Q: What does HSE06 give for Pb<sub>2</sub>Sn<sub>2</sub>HgS<sub>5</sub> (No. 8) (Cm ordered phase, 62% dissimilar pairs) (remark: doubtful: it includes the strain energy of another functional's geometry)?
A: The energy difference ΔE with respect to the Cm arrangement having 14% dissimilar-atom pairs is -3.681 meV atom⁻¹.